First-principles data

Q: What does PBEsol give for chalcopyrite MgSiN2 (I-42d) (-2.4% biaxial strain in the (001) plane)?
A: The conduction-band effective mass is 0.40 m_0.

Task: estimate the HSE06 result for In4Al2P5As (P3m1) (+1.6% biaxial strain in the (0001) plane, other dimensions held).
Answer: theoretical energy gap 1.5 eV

Task: estimate the PBEsol result for MgZrPd2 (P63/mmc).
Answer: enthalpy of formation -0.6 eV/atom

Q: What does r2SCAN give for MoCo7 (P-6m2) (remark: doubtful)?
A: The net magnetic moment μ is 1.2 μB per atom.

Q: What does MACE-MPA-0 (machine-learned potential) give for MgCd3Se4 (P21/m)?
A: The cell volume per atom is 23 Å³/atom.

Task: estimate the optB88-vdW result for Zr2S2SeTe (P21/m) (remark: doubtful: it includes the strain energy of another functional's geometry).
Answer: enthalpy of formation -1.5 eV/atom

Task: estimate the HSE06 result for Na2ZrSeO6 (R-3) (+2% biaxial strain in the (0001) plane).
Answer: theoretical smallest valence-to-conduction band gap at the same k-point 3.627 eV, strain energy per atom 8.010 meV atom⁻¹ and avg. in-plane stress (+ = tension) 6.031 GPa

Q: What does PBEsol give for manganese selenide (P63/mmc) (remark: not the ground state)?
A: The theoretical density is 6.424 g/cm3, the mean distance to the closest neighbouring atom is 2.590 Å, the lattice parameter along the a axis is 3.759 Å, the lattice constant c is 5.658 Å and the average distance from the Mn site to its 6 nearest neighbors is 2.590 Å.
In the lab, MnSe (Fm-3m) shows a density of 5.59 g/cm³.

Task: estimate the r2SCANh result for YLuCl2Br4 (C2) (+0.75% biaxial strain in the (001) plane).
Answer: theoretical smallest valence-to-conduction band gap at the same k-point 5.412 eV

Q: What does MACE-MPA-0 (machine-learned potential) give for InAl3AsPSb2 (I212121) (remark: without LO-TO splitting)?
A: The highest phonon wavenumber at q = 0 (without LO–TO splitting) is 365 cm⁻¹.

Q: What does optB86b-vdW give for PtPdAgIn (Pmmm) (remark: doubtful)?
A: The average vF is 5.738 10⁵ m/s.

Task: estimate the PBEsol result for IrPt2Al4 (C2/m).
Answer: N(E) within ~0.2 eV of EF 0.325 states/eV per atom

Task: estimate the AM05 result for Sr2LaWO6 (C2/m).
Answer: N(E) within ~0.2 eV of EF 0.413 states/eV per atom

Task: estimate the SevenNet-l3i5 (machine-learned potential) result for Co2Pt3Ni2 (R3m).
Answer: min. optical phonon freq. at Γ (imag. as negative) 20.21 cm⁻¹

Task: estimate the rigid-ion Morse (force field) result for Zn2SnSiO6 (R3).
Answer: single-crystal elastic constant C44 88.99 GPa, Poisson's ratio (Voigt–Reuss–Hill average) 0.308, speed of sound (longitudinal, polycrystalline) 7.414 km/s, S-wave velocity of the polycrystalline material 3.905 km/s and Debye temperature (elastic) 606.2 K

Task: estimate the PET-OMat-S (machine-learned potential) result for Ta2Pt (I4/mcm).
Answer: Voigt–Reuss–Hill shear modulus 96.01 GPa, Young's modulus (Voigt–Reuss–Hill average) 252.7 GPa, single-crystal elastic constant C11 355.3 GPa, single-crystal elastic constant C12 199.0 GPa, single-crystal elastic constant C13 110.8 GPa and single-crystal elastic constant C33 510.5 GPa